{"formula": "YPdMn", "sg": "Pmma", "xc": "PET-OMat-S (machine-learned potential)", "remark": "not the ground state; doubtful: it relaxed to a cell whose proportions differ from the given one's by over 8%", "lowest ω_opt(Γ) (< 0 if imaginary) [cm-1]": 63.92}
{"formula": "Ti3MoC3N", "sg": "R3m", "xc": "PET-MAD-S 1.6 (machine-learned potential)", "lowest ω_opt(Γ) (< 0 if imaginary) [cm-1]": 107.8}
{"formula": "Hg3Zn4Te7", "sg": "R3m", "case": "R3m order with 43% unlike pairs", "xc": "PET-OMat-S (machine-learned potential)", "lowest ω_opt(Γ) (< 0 if imaginary) [cm-1]": 16.30}
{"formula": "La2Rh4FeP3", "sg": "P-4m2", "xc": "PBEsol", "lowest ω_opt(Γ) (< 0 if imaginary) [cm-1]": 92.30}
{"formula": "CrCo5", "sg": "Cmmm", "xc": "MACE-MPA-0 (machine-learned potential)", "lowest ω_opt(Γ) (< 0 if imaginary) [cm-1]": 150.7}
{"formula": "SrSi6", "sg": "P4/mmm", "xc": "PET-OMat-S (machine-learned potential)", "remark": "doubtful: it relaxed to a cell whose proportions differ from the given one's by over 8%", "lowest ω_opt(Γ) (< 0 if imaginary) [cm-1]": -173.9}
{"formula": "RuBi2", "sg": "Fm-3m", "xc": "PET-OMat-S (machine-learned potential)", "lowest ω_opt(Γ) (< 0 if imaginary) [cm-1]": 102.8}
{"formula": "C10H8N2S", "sg": "P-1", "xc": "r2SCAN+D3(BJ)", "lowest ω_opt(Γ) (< 0 if imaginary) [cm-1]": 57.87}
{"formula": "Si2HCl5", "sg": "P2_1/c", "case": "at 0.5 GPa", "xc": "r2SCAN+D3(BJ)", "lowest ω_opt(Γ) (< 0 if imaginary) [cm-1]": 20.45}
{"formula": "Y3Ni3Cd2N2", "sg": "R-3m", "xc": "PET-OMat-S (machine-learned potential)", "lowest ω_opt(Γ) (< 0 if imaginary) [cm-1]": -32.74}
{"formula": "Cu3Bi", "sg": "I4/mmm", "xc": "PBEsol", "lowest ω_opt(Γ) (< 0 if imaginary) [cm-1]": 44.43}
{"formula": "HfZrVN2", "sg": "Cm", "xc": "MACE-MPA-0 (machine-learned potential)", "lowest ω_opt(Γ) (< 0 if imaginary) [cm-1]": 107.0}
{"formula": "CaPbTe2", "sg": "P4/mmm", "xc": "PBEsol", "lowest ω_opt(Γ) (< 0 if imaginary) [cm-1]": 31.81, "photon energy at which the absorption coefficient reaches 10 μm⁻¹ [eV]": 1.400, "power reflection coefficient at 589 nm [%]": 61.89, "n at 589 nm": 4.274, "extinction coefficient at 589 nm": 4.129, "n at 193 nm": 1.087}
{"formula": "Nb3Cu", "sg": "P4/nmm", "xc": "PET-OMat-S (machine-learned potential)", "lowest ω_opt(Γ) (< 0 if imaginary) [cm-1]": 38.54}
{"formula": "PbB2Te4", "sg": "I422", "xc": "PBEsol", "lowest ω_opt(Γ) (< 0 if imaginary) [cm-1]": 10.65}
{"formula": "SrCuInS3", "sg": "Cmcm", "xc": "MACE-MPA-0+D3(BJ) (machine-learned potential)", "lowest ω_opt(Γ) (< 0 if imaginary) [cm-1]": 50.41}
{"formula": "Ba2BiI", "sg": "P4/mmm", "xc": "r2SCAN", "lowest ω_opt(Γ) (< 0 if imaginary) [cm-1]": 33.16}
{"formula": "bismuth selenoiodide", "sg": "P2_1/m", "xc": "LDA", "remark": "doubtful: it relaxed to a cell whose proportions differ from the given one's by over 8%", "lowest ω_opt(Γ) (< 0 if imaginary) [cm-1]": 40.23}
{"formula": "Pb4ZnSe3Te2", "sg": "R-3m", "xc": "PET-OMat-S (machine-learned potential)", "lowest ω_opt(Γ) (< 0 if imaginary) [cm-1]": -43.75}
{"formula": "Zr3TaCr8", "sg": "R3m", "xc": "SevenNet-0 (machine-learned potential)", "lowest ω_opt(Γ) (< 0 if imaginary) [cm-1]": 78.97}
{"formula": "MgY2SiO6", "sg": "R-3", "xc": "MACE-MPA-0 (machine-learned potential)", "lowest ω_opt(Γ) (< 0 if imaginary) [cm-1]": 99.80}
{"formula": "Fe5Mn3", "sg": "I4/mmm", "xc": "MACE-MPA-0 (machine-learned potential)", "lowest ω_opt(Γ) (< 0 if imaginary) [cm-1]": 136.7}
{"formula": "AgAu3Bi4O8", "sg": "Imm2", "xc": "MACE-MPA-0 (machine-learned potential)", "lowest ω_opt(Γ) (< 0 if imaginary) [cm-1]": 21.72}
{"formula": "ReIr8", "sg": "I4/mmm", "xc": "PET-OMat-S (machine-learned potential)", "lowest ω_opt(Γ) (< 0 if imaginary) [cm-1]": 102.7}